Computed values

Compound; System; Functional; Remark; Nuclear quadrupole interaction constant C_Q(¹¹⁵In) [MHz]
amorphous InGaZnO4 generated with a cooling rate of 270 K/ps; "In atom (bonded to 5 O; 3.97 Å from the defect) at an O vacancy holding two H (charge 0; as two H on metals; the missing O was bonded to 2 In and 2 Zn; nearest metals Zn at 1.8 Å, Zn at 2.0 Å, In at 2.2 Å, Ga at 3.4 Å and Ga at 3.5 Å)"; LAK on r2SCAN geometries; "such values missed their lab check, which had only other elements; a learned potential made the glass; includes a lasting rearrangement of the glass"; 274